Computed values

Si0.5Ge0.5(100)(2×1)-H with all dimer atoms singly H-terminated, reaction Si-H* + BCl3 → Si-BCl2* + HCl (ligand exchange on a hydrogen-ended surface), 1.22 nm² cell | RPBE//r2SCAN+rVV10 (remark: not checked against measurements; one random arrangement of the alloy) | adsorption energy before reaction, E(adsorbed) − E(separated) 0.21 eV | E(separated products) − E(separated reactants) 0.80 eV | ΔE_rxn from the separated reactants to the adsorbed products, prior to desorption 0.97 eV | ΔE_des of the gaseous product -0.16 eV
CH3CH2CH2CH2* on Mo(110) | rev-vdW-DF2 | shortest C–Mo bond length between adsorbate and surface 2.25 Å | shortest H–Mo bond length between adsorbate and surface 1.99 Å | maximum C–C bond distance in the adsorbate 1.53 Å | d(C–H) in the adsorbate 1.18 Å
heavily tungsten-doped SnO2 (P42/mnm) with 3.12% tin-site substitution (8.6×10²⁰ cm⁻³), periodic array of neutral dopants, at the undoped r2SCAN lattice, no spin-orbit coupling | DFT (r2SCAN) (remark: not checked against measurements) | host-core-aligned shift of the valence band maximum (VBM) with doping -0.036 eV | Bloch spectral weight of the VB edge 98 % | atom-projected weight of W at the valence band edge E_V 0.0 % | valence band edge spin splitting (minority minus majority) -0.001 eV | CBM shift upon doping, with host-core alignment 0.057 eV | spectral weight retained by the conduction band edge 90 %
reaction (EtCp)* → cyclo[C(CHCH3)CHCHCHCH]* + H* on Ni-terminated δ-Ni2Si(100) (axes b < a < c) | rev-vdW-DF2 | length of the breaking C-H bond in the transition state 1.67 Å | magnitude of the imaginary vibrational wavenumber at the saddle point, slab kept rigid 752 cm^-1 | net Bader charge of the adsorbate at the transition state -0.40 e | ZPE(TS) − ZPE(reactant state) -0.17 eV
[Al(C2H3O2)3(H2O)3]⁰(aq), octahedral, singlet, ligand bound by 3 carboxyl O; ligand, in any protonation state: acetate | B3LYP-D4/C-PCM with no outer waters | aluminum–carboxyl oxygen bond length 1.883 Å | shortest Al–O(water) distance 1.935 Å | largest Al–O_w bond distance 1.945 Å
CH3CH(CH3)NCCH2* → CH3C(CH3)NCCH2* + H* on the Si-terminated CoSi2(111) surface | rev-vdW-DF2 (remark: not checked against measurements) | reaction energy relative to isolated adsorbed species, without coadsorbate interactions 0.58 eV
gaseous Ti(SiH3)(OMe)3, name: trimethoxo(silyl)titanium | ωB97M-V without VV10//ωB97X-D3(BJ) (remark: not checked against measurements) | isotropic static electronic polarizability 19.2 Å³
α-cristobalite SiO2(101) with 4.9 single silanols per nm², band of the skeletal bend at N bonded to two C and Hf (mixed with the Hf-N stretch of N bonded to two C and Hf; rock of CH3 bonded to N; one mode per cell) at the reacting site before the step O-Hf(C5H5)(NMe2)2* → O-HfH(C5H5)(NMe2)* + MeN=CH2 (earlier: HfCp(NMe2)3 binds at O-H and loses NMe2 as HNMe2), 1.6 nm² cell | rev-vdW-DF2 (remark: such values missed their lab check in r2SCAN+rVV10) | ν̃_harm 479 cm^-1
gaseous Ga(SiH3)3⁺, doublet, cation of: tris(silyl)gallium | ωB97X-D3(BJ) | minimum center–ligand bond length r(Ga–Si) 2.395 Å | longest Ga–Si distance from the central atom to a ligand 2.520 Å | smallest angle between two Ga–Si bonds at the same Ga atom 81 deg | largest Si–Ga–Si bond angle 142 deg
titanium-doped HfO2 in the polar Pca2_1 phase, Ti on 18.8% of cation sites, stress-free, one quasi-random Hf26Ti6O64 cell, single domain, axis 1 the long one and 3 along the polarization as counted from fluorite | r2SCAN+rVV10 | elastic constant C33 without internal-strain relaxation 456 GPa
Ga–As bond cleavage in Ga(OH)2(H2O)-AsH2 (GaAs cluster model) by acetic acid in aqueous solution, 3 further explicit waters, etchant at 1 mol/L, a path on which the metal first binds the new group | ωB97M-V/SMD//B3LYP-D4 (remark: this method missed its lab check; a lower path may exist; the metal has fewer neighbors than in many solids, so may react far more easily than its film; the metal may hold too few waters; ωB97M-V's barriers on metals are below measured ones) | maximum Gibbs energy rise from the reactants or any minimum to a later transition state at 25 °C 94.4 kJ mol⁻¹ | decadic logarithm of the Eyring–Polanyi rate per bond in s⁻¹ at 25 °C with etchant at 1 mol dm⁻³ -3.7
F-substituted hydroxylated hexagonal La2O3(0001) (rearranged OH termination, 10.0 OH replaced per nm²), 1.20 nm² cell | r2SCAN+rVV10 (remark: a rebuilt layer, which a real surface needn't reach) | n_bb,broken per simulation cell 1
gas-phase reaction Pb(OiPr)2 → Pb(OH)(OiPr) + propene | ωB97M(2)//PBE0-D3(BJ) (remark: not checked against measurements) | ΔH(298 K) of reaction 62.3 kJ mol⁻¹
silicon (100)-(2×1) with a single hydrogen on each dimer atom, etch step (*Si)2(*SiH)SiF + HF(g) → (*Si)(*SiH)SiF2 + *SiH (HF breaking the Si-Si back bond), 1.18 nm² cell | rev-vdW-DF2//r2SCAN+rVV10 (remark: r2SCAN+rVV10 missed its lab check on barriers) | barrier height measured from the adsorbed state 1.51 eV | saddle-point energy relative to the separated reactants 1.17 eV | reverse barrier 1.90 eV
Langmuir–Hinshelwood step acac(ad) + O(ad) → CH3C(O)CHC(CH2)O(ad) + OH(ad) on Ru(10-15), acac: acetylacetonate | harmonic transition-state theory on r2SCAN+rVV10//rev-vdW-DF2 (remark: the same calculation in rev-vdW-DF2 missed its lab check on barriers) | common logarithm of the rate constant of the forward reaction in s⁻¹ per site, at 200 °C and unit coverages -1.6 | common logarithm of the rate constant of the forward reaction in s⁻¹ per site, at 300 °C and unit coverages 0.8 | common logarithm of the rate constant of the forward reaction in s⁻¹ per site, at 400 °C and unit coverages 2.6 | base-10 logarithm of the per-site reverse rate constant in s⁻¹ at 300 °C and unit coverages 0.8
an extra Co atom in organosilicate glass (SiCOH) with one methyl group to each Si, charge +1, mean over cells | DFT (r2SCAN) (remark: the glass is a bond-switching model; a saddle is unconfirmed) | Co Bader charge, transition-state configuration of migration 0.80 e | saddle-point net spin moment for migration 2 μ_B | distance between Co and the closest neighboring atom in the activated state of migration 1.76 Å | strain energy of the glass at the transition state of migration 0.79 eV
P42/nmc-phase Hf0.5Zr0.5O2 whose cation sites are 3.12% Ba and whose O sites are 1.56% vacant, the vacancies compensating the dopant, clamped to the polar phase's (001) plane at +3% biaxial strain, in its own lowest orientation, one quasi-random Zr16Hf15BaO63 cell | DFT (r2SCAN) (remark: not checked against measurements; the tetragonal cell is distorted, and is tetragonal only on average) | shortest axis of the pseudocubic unit cell 5.081 Å | middle pseudocubic lattice parameter 5.206 Å | largest of the three pseudocubic cell lengths 5.447 Å
2nd intermediate of Ga-P scission in GaP wet etching (etchant HF, water solvent, cluster model Ga(OH)2(H2O)-PH2), 1 further explicit water, etchant at 1 mol/L, a path on which the metal first binds the new group; at this point: with the bond whole and a new group other than water on the metal | B3LYP-D4/C-PCM | Ga-P bond distance (bond to the leaving group) 2.423 Å | Ga-F bond length (entering group) 1.826 Å | angle between the newly formed bond and the leaving-group bond 105 deg
gaseous GaMe2(Me-amd), name: (N,N'-dimethylacetamidinato)dimethylgallium | ωB97M-V//ωB97X-D3(BJ) (remark: not checked against measurements) | VIE 7.70 eV | adiabatic ionization energy 7.38 eV
α-Al2O3 (space group R-3c), Cr on Al's site, net spin 4 μB at charge -1 and 5 μB at charge -2 | DD-r2SCAN (remark: such barriers missed their lab check, and real ones can be far lower) | classical barrier for electron capture at charge state -1 (configuration-coordinate diagram) 0.07 eV | electron capture barrier from Marcus theory (initial charge state -1) 0.06 eV
F-terminated m-HfO2(-111) (18.3 F nm⁻²), C atom (in CH3; bonded to 3 H, and to Hf of the surface) of reacted InMe3 (split into C2H6In (on F) and CH3 (on Hf)), coverage 0.76 per nm² | HSE06 ΔSCF on r2SCAN+rVV10 geometries (remark: not checked against measurements; the surface is metastable, as it has a lower form; other products may be lower) | C 1s binding energy shift with respect to C bound to 3 H and one In in gaseous trimethylindium 0.85 eV
reaction of SiF3(NH2) with H2O in water to give NH3 and SiF3(OH), undissociated molecules at 1 mol/L in pure water, no explicit solvent | r2SCAN-D4/SMD//B3LYP-D4 (remark: checked against only a few measurements) | reaction Gibbs energy Δ_rG at 25 °C -34.6 kJ mol⁻¹
isolated neutral As–Cs diatomic system, lowest electronic state found | scalar-relativistic r2SCAN | ε_HOMO(R = 2.2 Å) -3.82 eV | ε_HOMO(R = 2.4 Å) -3.67 eV | ε_HOMO(R = 2.6 Å) -3.25 eV | ε_HOMO(R = 2.8 Å) -3.00 eV
third transition state in the aqueous cleavage of the Si-N bond of Si(NH2)2F-NHSiH3 (a cluster model of silicon nitride) by acid hydrolysis with H3O⁺, 1 further explicit water, etchant at 1 mol/L, associative path; at this point: Si-O forms and H transfer | B3LYP-D4/C-PCM | Si-N bond distance (bond to the leaving group) 1.874 Å | magnitude of the imaginary frequency ν‡ 1342 cm^-1 | incipient Si–O bond length 1.927 Å | angle of the bond being formed to the leaving-group bond 76 deg